Simulation summary

According to GGA-PBEsol, a substitutional In impurity at the Sb site in Ca5Sb3 (space group P6_3/mcm) (1-in-12 replacement) has an average DOS within approximately ±0.4 eV of the Fermi level of 0.344 states/eV per atom.